Calculated properties

Formula; Symmetry; System; Method; Remark; net magnetization [μ_B/atom]
hexagonal TiReSe4; No. 187; -; LDA; -; 0.00
tetragonal LaFeSc2O6; No. 121; -; GGA-PBE; not the ground state; 0.50
L10 AuNi; -; -; GGA-PBE; -; 0.19
VOCl; -; sheet, -1% biaxial strain in its plane; GGA-PBEsol; -; 0.67
cubic TaNi; No. 221; constrained to the TaRu lattice; LDA; -; 0.00
Mn6AgZnN2; P4/mmm; -; LDA; -; 0.87
Ba2CaIrO6; Fm-3m; -; LAK; -; 0.30
orthorhombic Ir3CoO6; No. 65; -; PBE+U; -; 0.26